{"compound": "Y2RhPtSi4", "space_group": "Amm2", "method": "r2SCAN meta-GGA", "elastic constant C44 [GPa]": 63.2, "elastic constant C55 [GPa]": 59.0, "elastic constant C66 [GPa]": 46.7}
{"compound": "LaIrO3", "space_group": "Pnma", "system": "Ir-193 Mossbauer data", "method": "r2SCAN meta-GGA", "Ir isomer shift δ (vs. Ir metal) [mm/s]": -2.25}